First-principles data

1. atomic fluorine on Nb(110), 1.6 F/nm², most stable site: rev-vdW-DF2 height of F above the clean surface's top atoms 1.42 Å, distance from F to the nearest Nb 2.24 Å, Bader charge of F -0.79 e